Computed values

Q: What does a tunnelling model on r2SCAN (our DFT code, on VASP's structure) give for the Sb_Si defect coordinated to 1 Ti and 4 Si at site 4 in plane 2 of Si/a-Ti0.50Si0.50 junction sample 15?
A: The log10 of the contact resistivity in Ω cm² is -9.30.

Q: What does a tunnelling model on r2SCAN (VASP, relaxed) give for the C-on-Si defect in atomic layer 4 (site 1, next to 4 Si atoms) of the Si/amorphous Ti0.50Si0.50 junction, wide sample 5?
A: The log10 of the contact resistivity in Ω cm² is -9.13.

Q: What does a tunnelling model on r2SCAN (VASP, relaxed) give for P for Si in plane 4 (site 1, with 4 Si as neighbours) at a contact of amorphous Co0.50Si0.50 on Si, sample 2?
A: The log10 of the contact resistivity in Ω cm² is -9.46.

Q: What does a tunnelling model on r2SCAN (VASP, relaxed, k points: 4) give for the B-for-Si substitution at plane 3, site 1 (4-fold coordinated by Si) in a-Ni0.50Si0.50-on-Si contact sample 1?
A: The log10 of the contact resistivity in Ω cm² is -9.34.

Task: estimate the a tunnelling model on HSE06 + spin-orbit coupling result for the As_Si defect coordinated to 1 Ge and 3 Si at site 1 in plane 5 of Si0.5Ge0.5/a-Ti0.50(Si,Ge)0.50 junction sample 4.
Answer: log10 of the contact resistivity in Ω cm² -9.41

Task: estimate the a tunnelling model on r2SCAN (VASP, relaxed) result for an amorphous Ti0.50(Si,Ge)0.50 contact to Si0.5Ge0.5 with Al substituted for Si at film site 11 (coordinated to 7 Ti and 3 Si, wide sample 3).
Answer: log10 of the contact resistivity in Ω cm² -9.05

Q: What does a tunnelling model on r2SCAN (VASP, relaxed) give for the B-for-Si substitution at plane 3, site 1 (4-fold coordinated by Si) in a-Ti0.33Si0.67-on-Si contact sample 4?
A: The log10 of the contact resistivity in Ω cm² is -9.44.

Q: What does a tunnelling model on r2SCAN (VASP, relaxed) give for Al for Si in the film (site 7, with 6 Ti and 2 Si as neighbours) at a contact of amorphous Ti0.50Si0.50 on Si, sample 1?
A: The log10 of the contact resistivity in Ω cm² is -8.55.